According to scalar-relativistic PBE0, an isolated pair of neutral Rh and Pt atoms (lowest electronic state found, relative to the separate atoms) (remark: not checked against measurements) has an interatomic potential at 0.9 Å of 419.2 eV and an interatomic potential at 1 Å of 253.0 eV.
At the r2SCAN+rVV10 level, a free-standing (11-20) film of 6 cation layers cut from α (corundum, R-3c) Al2O3 (indexed on a 4.8 × 4.8 × 13.0 Å cell, at -2% biaxial strain, bare) (remark: the same calculation in HSE06 missed its lab check; the k-mesh can miss a band edge) shows an IP (bulk VBM, average of both sides) of 8.62 eV.
According to LAK on r2SCAN geometries, an In atom (bonded to 6 O; 3.76 Å from the defect) at an O vacancy (charge +2; the missing O was bonded to 3 In and 1 Zn; nearest metals In at 2.5 Å, In at 2.5 Å, In at 2.6 Å, Zn at 2.7 Å and In at 3.3 Å) in amorphous In-Ga-Zn-O (In:Ga:Zn = 10:1:1) (remark: such values missed their lab check, which had only other elements; a learned potential made the glass) has a nuclear quadrupole interaction constant C_Q(¹¹⁵In) of -231 MHz.
According to B2GP-PLYP-D3(BJ)//ωB97X-D3(BJ), cleavage of the AlCl2(NH3)–Cl bond in gas-phase AlCl3(NH3) (remark: not checked against measurements) has a 0 K bond dissociation energy of 5.32 eV.
According to r²SCAN, an In atom (bonded to 5 O; 3.69 Å from the defect) at interstitial H (charge +1; as a hydroxyl; nearest metals Ga at 2.3 Å, Zn at 2.6 Å, Ga at 2.9 Å, In at 3.1 Å and Ga at 3.2 Å) in amorphous In-Ga-Zn-O (In:Ga:Zn = 2:2:1) (remark: not checked against measurements; a learned potential made the glass; includes a lasting rearrangement of the glass; without the cell's charged background, about 0.2 eV higher per unit of positive charge; with the core hole its sign may differ) has an In 1s binding energy shift in the initial-state approximation, relative to the In mean in the pristine film of 0.58 eV and an In 1s BE shift (initial state only, same atom, defective minus pristine) of -0.14 eV.
According to ωB97M-V/SMD//B3LYP-D4 with no outer waters, aqueous [Ce(C2H4NO2)(H2O)7]²⁺ (tricapped trigonal prismatic, doublet, ligand bound by 2 carboxyl O; ligand, in any protonation state: glycinate) has a HOMO energy of -9.035 eV, an energy of the lowest unoccupied molecular orbital (which may be diffuse) of 0.231 eV, an implicit solvation energy of -968.2 kJ mol⁻¹ and a dipole moment about the center of mass of 19.13 D.
According to r2SCAN + Landauer transport, the fcc Cu(111) / 4 atomic planes of CsCl-type RuAl(110) / fcc Cu(111) junction (listed from the bottom up, matched at 18:8:18 surface cells, strained by up to 1.6%, close-packed rows parallel, the two leads aligned) (remark: this method missed its lab check on sharp joins of pure metals; an idealized interface; it has moments that may be an artifact) has a RA of 1.92 fΩ m², a R̄ of 68.2 % and a Landauer conductance per unit cross-sectional area of 0.3547 ×10¹⁵ S/m².
At the r2SCAN+rVV10 level, rutile-structured TiO2 with Ti-site co-substitution of 1 Al and 1 Ta per 8-f.u. supercell (lowest arrangement found, (110) film at +2% biaxial strain, space group P1) (remark: not checked against measurements; for one orientation of the dopants) shows an effective number of nearest neighbors around Al of 5.9, a maximum atomic displacement of Al relative to its ideal position of 0.01 Å, an average distance from Ta to its bonded neighbors of 1.987 Å, a shortest nearest-neighbour bond length at Ta sites of 1.964 Å, an effective number of nearest neighbors around Ta of 6 and a maximum atomic displacement of Ta relative to its ideal position of 0.04 Å.